Calculated properties

NbCo3Si2 (space group P4/mmm) | GAM | net spin moment 0.18 μ_B/atom
CuNiCo$_{2}$ (space group P2$_{1}$/m, no. 11), +3% uniaxial deformation along [100] | HSE06 hybrid DFT (remark: doubtful: the run may have ended in a false, metastable or unconverged electronic or spin state) | net spin moment 1.18 μ_B/atom
Rh$_{2}$MnZr (space group P4/mmm, no. 123) | r2SCAN meta-GGA | net spin moment 0.00 μ_B/atom
CoLaGe (space group P4/nmm, no. 129), FM state | HSE06 hybrid DFT | net spin moment 0.63 μ_B/atom